Calculated properties

- Ga4Al4Se7S (P3m1), neutral Al vacancy (site 2 of 4), 48-atom cell: RS-DDH (remark: doubtful) calculated largest Eg near the Fermi energy 0.445 eV, net spin magnetisation per cell 0.500 μ_B, largest local spin magnetic moment μ_spin 0.030 μ_B
- (100) SnY5Se4 surface (I4/m, tetragonal), 13.7 Å slab: r²SCAN ⟨dNN⟩ 2.838 Å, vertical distance between the film's topmost and bottommost nuclei 13.09 Å, shortest interatomic distance 2.727 Å